Calculated properties

| Crystal | Space group | Method | Energy of mixing from InAl4P3As2 and InGa4P3As2 in the Imm2 structure [meV/atom] |
|---|---|---|---|
| AlAs₂Ga₃InP₃ | Cm | GFN1-xTB (tight binding) | -19.62 |
| Al₂As₂Ga₂InP₃ | Cm | GFN1-xTB (tight binding) | -36.66 |